Calculated properties

At the TM level, the (0001) face of PtCu3 (P6_3/mmc, #194) (slab thickness = 6.3 Å) shows an electronic density of states near the Fermi level (within about 0.2 eV) of 0.417 states/eV per atom.